{"formula": "tetragonal In2MnSnTe4", "sg": "I-42m", "case": "+0.8% (001) biaxial strain", "xc": "DFT (PBEsol)", "magnetic moment [μB per atom]": 0.0}
{"formula": "orthorhombic Sr3CrMnO7", "sg": "Aea2", "xc": "DFT (r2SCAN)", "magnetic moment [μB per atom]": 0.0}
{"formula": "hexagonal Na3Ag3NiO4", "sg": "P63mc", "xc": "PBE+U", "magnetic moment [μB per atom]": 0.0}
{"formula": "hexagonal Mn3Co3AsP2", "sg": "P-62m", "case": "shear strain of +4.5% between the [1-100] and [11-20] directions", "xc": "DFT (r2SCAN)", "magnetic moment [μB per atom]": 1.1}
{"formula": "TiAlN2", "sg": "P3m1", "xc": "DFT (PBEsol)", "magnetic moment [μB per atom]": 0.0}
{"formula": "cubic strontium nickel molybdate", "case": "+2% (001) biaxial strain", "xc": "DFT-LDA", "magnetic moment [μB per atom]": 0.2}
{"formula": "Fe2GeO5", "sg": "Cmc21", "xc": "PBE+U", "magnetic moment [μB per atom]": 0.0}
{"formula": "GdPt2AgZn2", "sg": "Imm2", "case": "+1.2% biaxial strain in the (001) plane", "xc": "DFT (PBE)", "magnetic moment [μB per atom]": 1.2}
{"formula": "MnSeTe", "sg": "P21/c", "xc": "LAK", "magnetic moment [μB per atom]": 0.3}
{"formula": "TiNbO4", "sg": "I-4m2", "xc": "DFT-LDA", "magnetic moment [μB per atom]": 0.1}
{"formula": "trigonal TiPtSe2Te2", "sg": "P-3m1", "case": "at 2 gigapascals", "xc": "hybrid DFT (HSE06)", "magnetic moment [μB per atom]": 0.0}
{"formula": "HfNb2VO8", "sg": "Cmmm", "case": "+1.6% uniaxial strain along [001]", "xc": "DFT (r2SCAN)", "magnetic moment [μB per atom]": 0.2}
{"formula": "Fe5Co4Pd", "sg": "P4/mmm", "xc": "DFT (PBE)", "magnetic moment [μB per atom]": 2.1}
{"formula": "orthorhombic MnCoN", "sg": "Pnma", "xc": "DFT-LDA", "magnetic moment [μB per atom]": 1.0}
{"formula": "Cu2Co3", "sg": "P-3m1", "case": "on the lattice of Cu2Al3", "xc": "PW91", "magnetic moment [μB per atom]": 1.1}
{"formula": "Mn2ZrWO8", "sg": "Amm2", "xc": "DFT (r2SCAN)", "magnetic moment [μB per atom]": 0.7}